compound  case  functional  remark  result
a-Si3N4 slab terminated by NH2 (4.3 nm⁻²) and NH (4.3 nm⁻²)  reaction C11H19O2* + H* → Hthd at a full inhibitor layer of 2,2,6,6-tetramethyl-3,5-heptanedione (enol) (bound by Hthd + NH2* → C11H19O2* + NH3; 1.7 per nm²), 1.16 nm² of surface per supercell  transition-state theory on ωB97M-V//r²SCAN+rVV10  r2SCAN+rVV10 missed its lab check on layers' densities and losses; its edge-sharing tetrahedra may be unusually reactive; no saddle was found; one patch of a glass that a learned potential made; the slab has a lower form  log₁₀ of the net reaction rate per surface site (s⁻¹) at 150 °C, side reactions ignored -30.6; log₁₀ of the net reaction rate per surface site (s⁻¹) at 250 °C, side reactions ignored -21.2; log₁₀ of the net reaction rate per surface site (s⁻¹) at 350 °C, side reactions ignored -14.8; log₁₀ of the net reaction rate per surface site (s⁻¹) at 450 °C, side reactions ignored -10.2
amorphous Al2O3 with 7.2 OH per nm²  reaction O-[C4H12NSi]* + WF6 → O-WF5* + [C4H12NSi]F at a full inhibitor layer of bis(dimethylamino)dimethylsilane (bound by SiMe2(NMe2)2 + H* → SiC4H12N* + C2H7N; 1.8 per nm²), 1.11 nm² cell, gas at 10 Pa  transition-state theory on HSE06-D3(BJ)//r²SCAN+rVV10  not checked against measurements; an unconfirmed saddle; one patch of a glass that a learned potential made; the slab has a lower form; with estimated vibrations  log₁₀ of the net reaction rate per surface site (s⁻¹) at 250 °C, side reactions ignored -11.1; log₁₀ of the net reaction rate per surface site (s⁻¹) at 400 °C, side reactions ignored -8.6; log₁₀ of the net reaction rate per surface site (s⁻¹) at 550 °C, side reactions ignored -7.0
clean Cu(111) surface  reaction [C6H4N3]* + Ru(EtCp)2 → EtCp* + [C6H4N3]Ru(EtCp)* (Ru(EtCp)2 = bis(ethylcyclopentadienyl)ruthenium) at a full inhibitor layer of benzotriazole (bound by benzotriazole → C6H4N3* + ½ H2; 4.7 per nm²), in-plane cell area 1.48 nm², pressure of the gas 10 Pa  transition-state theory on r²SCAN+rVV10  not checked against measurements; a surface atom is drawn up, over an unknown barrier; from a constrained structure, not a true saddle; the final products' energy is unknown; with estimated vibrations  log₁₀ of the net reaction rate per surface site (s⁻¹) at 150 °C, side reactions ignored -69.4; log₁₀ of the net reaction rate per surface site (s⁻¹) at 250 °C, side reactions ignored -56.3; log₁₀ of the net reaction rate per surface site (s⁻¹) at 350 °C, side reactions ignored -47.3
amorphous HfO2 with 6.7×10¹⁴ OH/cm²  reaction O-H* + HfCpCl3 → O-HfCl3* + CpH (HfCpCl3 = trichloro(cyclopentadienyl)hafnium) at a full inhibitor layer of (dimethylamino)trimethylsilane (bound by SiMe3(NMe2) + H* → SiC3H9* + C2H7N; 2.5 per nm²), less one molecule per cell,, in-plane cell area 1.19 nm², pressure of the gas 10 Pa  transition-state theory on optB88-vdW//r²SCAN+rVV10  not checked against measurements; one patch of a glass that a learned potential made; with estimated vibrations  log₁₀ of the net reaction rate per surface site (s⁻¹) at 150 °C, side reactions ignored 1.1; log₁₀ of the net reaction rate per surface site (s⁻¹) at 250 °C, side reactions ignored 0.8; log₁₀ of the net reaction rate per surface site (s⁻¹) at 350 °C, side reactions ignored 0.2
clean Ru(0001) surface  reaction Ru(tmm)(CO)3 → Ru(tmm)(CO)2* + CO* (Ru(tmm)(CO)3 = tricarbonyl(trimethylenemethane)ruthenium) at a full inhibitor layer of iodoethane (bound by EtI → C2H4* + I* + ½ H2; 2.5 per nm²), in-plane cell area 1.57 nm², pressure of the gas 10 Pa  transition-state theory on r²SCAN+rVV10  not checked against measurements; from a constrained structure, not a true saddle; the inhibitors move aside, over an unknown barrier; the top may be a constrained point on the way into the layer; with estimated vibrations  log₁₀ of the net reaction rate per surface site (s⁻¹) at 150 °C, side reactions ignored -7.4; log₁₀ of the net reaction rate per surface site (s⁻¹) at 250 °C, side reactions ignored -6.1; log₁₀ of the net reaction rate per surface site (s⁻¹) at 350 °C, side reactions ignored -5.3
clean Mo(110) surface  reaction MoCl5 → MoCl4* + Cl* at a full inhibitor layer of trimethoxy(propyl)silane (bound by Si(nPr)(OMe)3 → SiC5H13O2* + CH2O* + ½ H2; 2.0 per nm²), in-plane cell area 1.54 nm², pressure of the gas 10 Pa  transition-state theory on r²SCAN+rVV10  not checked against measurements; an upper limit; the adsorbed precursor is ionized, so this holds only at about one per cell; the inhibitors move aside, over an unknown barrier; with estimated vibrations  log₁₀ of the net reaction rate per surface site (s⁻¹) at 250 °C, side reactions ignored 4.1; log₁₀ of the net reaction rate per surface site (s⁻¹) at 400 °C, side reactions ignored 4.1; log₁₀ of the net reaction rate per surface site (s⁻¹) at 550 °C, side reactions ignored 4.0
amorphous SiO2 with 4.1×10¹⁴ OH/cm²  reaction SiMe2(nBu)(NMe2) → SiC8H21N(H)* (in which the surface's O-H bond parts, with what it took from the surface in brackets; SiMe2(nBu)(NMe2) = butyl(dimethylamino)dimethylsilane), in-plane cell area 1.45 nm², pressure of the gas 10 Pa  transition-state theory on HSE06-D3(BJ)//r²SCAN+rVV10  r2SCAN+rVV10 missed its lab check on sticking probabilities; one patch of a glass that a learned potential made; the product can fall back, so it assumes a further step that takes 1 s; the saddle may be that of another motion; the slab has a lower form  log₁₀ of the net reaction rate per surface site (s⁻¹) at 150 °C, side reactions ignored 1.3; log₁₀ of the net reaction rate per surface site (s⁻¹) at 250 °C, side reactions ignored -2.0; log₁₀ of the net reaction rate per surface site (s⁻¹) at 350 °C, side reactions ignored -4.3; log₁₀ of the net reaction rate per surface site (s⁻¹) at 450 °C, side reactions ignored -5.9
clean W(110) surface  reaction [C4H10O3P]H* + Hf(NMe2)4 → [C4H10O3P]Hf(NMe2)3* + HNMe2 (Hf(NMe2)4 = tetrakis(dimethylamido)hafnium) at a full inhibitor layer of butylphosphonic acid (bound by BuPO3H2 → PC4H10O3* + ½ H2; 5.4 per nm²), in-plane cell area 1.48 nm², pressure of the gas 10 Pa  transition-state theory on r²SCAN+rVV10  not checked against measurements; from a constrained structure, not a true saddle; the final products' energy is unknown; with estimated vibrations  log₁₀ of the net reaction rate per surface site (s⁻¹) at 150 °C, side reactions ignored -56.3; log₁₀ of the net reaction rate per surface site (s⁻¹) at 250 °C, side reactions ignored -46.9; log₁₀ of the net reaction rate per surface site (s⁻¹) at 350 °C, side reactions ignored -40.4
OH-terminated wz-CoO(0001), 5.7 bridge-bonded OH per nm², a model for cobalt's native oxide  reaction [C5H7O2]* + HfCl4 → Cl* + [C5H7O2]HfCl3* at a full inhibitor layer of acetylacetone (enol) (bound by Hacac + OH* → C5H7O2* + H2O; 2.8 per nm²), in-plane cell area 1.40 nm², pressure of the gas 10 Pa  transition-state theory on optB88-vdW//r²SCAN+rVV10  not checked against measurements; from a constrained structure, not a true saddle; other bonds change too; this method nearly closes the oxide's gap; with estimated vibrations  log₁₀ of the net reaction rate per surface site (s⁻¹) at 150 °C, side reactions ignored 4.0; log₁₀ of the net reaction rate per surface site (s⁻¹) at 250 °C, side reactions ignored 4.0; log₁₀ of the net reaction rate per surface site (s⁻¹) at 350 °C, side reactions ignored 3.8
clean TiN (100) facet  reaction [C4H9S]* + Ru(EtCp)(dmpd) → dmpd* + [C4H9S]Ru(EtCp) (Ru(EtCp)(dmpd) = (2,4-dimethylpentadienyl)(ethylcyclopentadienyl)ruthenium) at a full inhibitor layer of butanethiol (bound by BuSH → C4H9S* + ½ H2; 5.6 per nm²), in-plane cell area 1.78 nm², pressure of the gas 10 Pa  transition-state theory on rev-vdW-DF2//r²SCAN+rVV10  not checked against measurements; from a constrained structure, not a true saddle; the final products' energy is unknown; the reference layer relaxed to a lower form; with estimated vibrations  log₁₀ of the net reaction rate per surface site (s⁻¹) at 150 °C, side reactions ignored -100.3; log₁₀ of the net reaction rate per surface site (s⁻¹) at 250 °C, side reactions ignored -81.3; log₁₀ of the net reaction rate per surface site (s⁻¹) at 350 °C, side reactions ignored -68.4
amorphous Ta2O5 with 4.7×10¹⁴ OH/cm²  reaction O-H* + MoCl5 → O-MoCl4* + HCl at a full inhibitor layer of (dimethylamino)trimethylsilane (bound by SiMe3(NMe2) + H* → SiC3H9* + C2H7N; 3.9 per nm²), less one molecule per cell,, in-plane cell area 1.27 nm², pressure of the gas 10 Pa  transition-state theory on HSE06-D3(BJ)//r²SCAN+rVV10  not checked against measurements; a product has no bond to the surface, and might desorb; a surface atom is drawn up, over an unknown barrier; from a constrained structure, not a true saddle; one patch of a glass that a learned potential made; the slab has a lower form; the true top may be higher; with estimated vibrations  log₁₀ of the net reaction rate per surface site (s⁻¹) at 250 °C, side reactions ignored -8.9; log₁₀ of the net reaction rate per surface site (s⁻¹) at 400 °C, side reactions ignored -7.0; log₁₀ of the net reaction rate per surface site (s⁻¹) at 550 °C, side reactions ignored -5.8
hydroxylated monoclinic ZrO2(-111), with 4.5 bridging OH per nm², carrying the product of MoCl5 → MoCl4* + Cl*  reaction MoCl4* + H2 → MoHCl3* + HCl, in-plane cell area 1.33 nm², pressure of the gas 10 Pa  transition-state theory on HSE06-D3(BJ)//r²SCAN+rVV10  not checked against measurements; an unconfirmed saddle; the precursor's own reaction is doubtful; the reference surface relaxed to a lower form; with estimated vibrations  log₁₀ of the net reaction rate per surface site (s⁻¹) at 150 °C, side reactions ignored -14.6; log₁₀ of the net reaction rate per surface site (s⁻¹) at 250 °C, side reactions ignored -11.2; log₁₀ of the net reaction rate per surface site (s⁻¹) at 350 °C, side reactions ignored -8.9; log₁₀ of the net reaction rate per surface site (s⁻¹) at 450 °C, side reactions ignored -7.2
amorphous TiO2 with 4.1×10¹⁴ OH/cm²  reaction BuPO3H2 → O2P(OH)Bu* + H* (by O-H scission; BuPO3H2 = butylphosphonic acid), in-plane cell area 1.46 nm², pressure of the gas 10 Pa  transition-state theory on ωB97M-V//r²SCAN+rVV10  r2SCAN+rVV10 missed its lab check on sticking probabilities; one patch of a glass that a learned potential made; the product can fall back, so it assumes a further step that takes 1 s  log₁₀ of the net reaction rate per surface site (s⁻¹) at 150 °C, side reactions ignored 2.2; log₁₀ of the net reaction rate per surface site (s⁻¹) at 250 °C, side reactions ignored 1.8; log₁₀ of the net reaction rate per surface site (s⁻¹) at 350 °C, side reactions ignored 1.4; log₁₀ of the net reaction rate per surface site (s⁻¹) at 450 °C, side reactions ignored -0.8